Calculated properties

film of InP(110) on ZrS3(001)
functional: r2SCAN+rVV10 with HSE06 band edges
valence band discontinuity ΔEv (positive if higher in InP): 1.12 eV
conduction band discontinuity ΔEc (positive if higher in InP): 0.533 eV

LaOBr(001)/Ge(110), coincidence cell 3
functional: r2SCAN+rVV10
work of separation W_sep: 0.246 J/m²
shortest nearest-neighbour distance across the interface: 3.21 Å
interface dipole barrier: -0.141 eV

2D heterostructure PtSeS/HfS2
functional: r2SCAN+rVV10 with HSE06 band edges
remark: this method failed a lab check: barrier for holes
valence band discontinuity ΔEv (positive if higher in HfS2): -0.154 eV

rock-salt LaO (Fm-3m)
functional: DFT-r2SCAN
r2SCAN work of adhesion to Al(001): 1.61 J/m²
interfacial energy with Al(001) (r2SCAN): 0.33 J/m²
r2SCAN wetting ratio with Al(001): 0.75

ZnGeAs2(100)/tetragonal BaTiO3(100), coincidence cell 2
functional: r2SCAN+rVV10
work of separation W_sep: 1.22 J/m²
shortest nearest-neighbour distance across the interface: 1.78 Å
interface dipole barrier: -0.0914 eV

Bi2O2Se(112)/MgF2(101), coincidence cell 2
functional: r2SCAN+rVV10
work of separation W_sep: 0.289 J/m²
shortest nearest-neighbour distance across the interface: 2.73 Å
interface dipole barrier: -0.230 eV

R-3m KTbS2(0001) on P63/mmc WS2(0001)
functional: r2SCAN+rVV10 with HSE06 band edges
remark: 4f levels left out
valence band discontinuity ΔEv (positive if higher in KTbS2): 0.896 eV
conduction band discontinuity ΔEc (positive if higher in KTbS2): 2.53 eV

β-Ga0.5Al1.5O3/β-Ga1.5Al0.5O3 (substrate: β-Ga0.5Al1.5O3(010))
functional: a dielectric-dependent hybrid with spin–orbit coupling
remark: this method failed a lab check: barrier for holes
valence band discontinuity ΔEv (positive if higher in β-Ga0.5Al1.5O3): -0.240 eV

film of monoclinic HfZrO4(001) [ferroelectric hafnia (100)] on Sb2TeSe2(0001)
functional: r2SCAN+rVV10 with HSE06 band edges
valence band discontinuity ΔEv (positive if higher in HfZrO4): -3.67 eV
conduction band discontinuity ΔEc (positive if higher in HfZrO4): 1.55 eV

SnSe2(0001)/GaAs(111)B
functional: r2SCAN+rVV10
work of separation W_sep: 0.569 J/m²
shortest nearest-neighbour distance across the interface: 2.43 Å
interface dipole barrier: 0.790 eV

film of CaSnF6(01-12) on Cu2CdSnTe4(101)
functional: r2SCAN+rVV10 with HSE06 band edges
valence band discontinuity ΔEv (positive if higher in CaSnF6): -6.14 eV
conduction band discontinuity ΔEc (positive if higher in CaSnF6): 1.32 eV

Nb3Ge/SiGe(110)
functional: DFT-r2SCAN
interface energy: 0.473 J/m²